Simulation summary

## ZnSnO3 in non-crystalline form, reaction Zn-O + H2O → Zn-OH + H-O of one molecule with one Zn-O bond, at the TS, representative 1.99 Å Zn–O bond, attacked Zn with 4 O neighbours, leaving O with 4 Zn neighbours at 90°, 109°, 113° to the bond
r²SCAN+rVV10 results
remark: a learned potential made the glass; other bonds change too
atoms-in-molecules (AIM) charge on the Zn undergoing attack: 1.30 e
Bader effective charge of the departing O atom: -1.30 e
AIM charge on the oxygen atom from the reactant molecule: -1.32 e
q_Bader(transferred H): 0.62 e